Simulation summary

Q: What does SCAN give for rhombohedral ordered GeTe$_{0.75}$Se$_{0.25}$ (R3m) (remark: doubtful: it includes the strain energy of another functional's geometry)?
A: The alloy formation enthalpy from the R3m parent compounds GeTe and GeSe is 8.602 meV/atom.